Calculated properties

According to r2SCAN+U, SrEuVO2Br2 in I4mm has a mean Bader charge (Sr) of 1.56 e, a mean Bader charge (Eu) of 1.52 e, a mean Bader charge (V) of 1.44 e, a mean Bader charge (O) of -1.46 e and a mean Bader charge (Br) of -0.80 e.
At the r²SCAN level, PdPt14Cu in Amm2 shows a mean Bader charge (Pd) of 0.12 e, a mean Bader charge (Pt) of -0.04 e and a mean Bader charge (Cu) of 0.47 e.
At the r2SCAN+rVV10 level, C5H8N2S in Cmcm shows a mean Bader charge (C) of 0.42 e, a mean Bader charge (H) of 0.08 e, a mean Bader charge (N) of -1.32 e and a mean Bader charge (S) of -0.13 e.
At the r²SCAN level, ZrRhPt in P63/mmc shows a mean Bader charge (Zr) of 1.80 e, a mean Bader charge (Rh) of -0.84 e and a mean Bader charge (Pt) of -0.96 e.